Computed values

## elementary step CpAl(N(CH3)2)2* → CpAl(N(CH3)2)* + N(CH3)2* over NiAl(110) with mixed Al/Ni termination
rev-vdW-DF2 results
remark: this method puts whole depositions too far uphill
reaction energy (each species adsorbed separately): 0.19 eV

## hydroxylated (0001) surface of α-Al2O3 with a bridging OH density of 15.3 nm⁻², reaction O-H* + Zr(NEtMe)4 → O-Zr(NEtMe)3* + HNEtMe (first ligand exchange), lateral cell area of 1.37 nm²
HSE06-D3(BJ)//r²SCAN+rVV10 results
remark: not checked against measurements; other bonds change too
reaction energy (from the separated reactants to the separated products): -2.03 eV

## transfer of hfac from adsorbed BOC(CF3)(CHC(CF3)(O)) to the Cu(111) surface to leave an adsorbed B atom, hfac: hexafluoroacetylacetonate
optB88-vdW//rev-vdW-DF2 results
remark: not checked against measurements
reaction energy (each species adsorbed separately): 1.70 eV

## mono-H-terminated Si(111), one H per top-layer Si, etch step (*Si)SiF3 + F2(g) → *SiF + SiF4(g) (F2 breaking the last Si-Si back bond), A = 1.15 nm² per surface cell
HSE06-D3(BJ)//r²SCAN+rVV10 results
remark: not checked against measurements
reaction energy (from the separated reactants to the separated products): -7.64 eV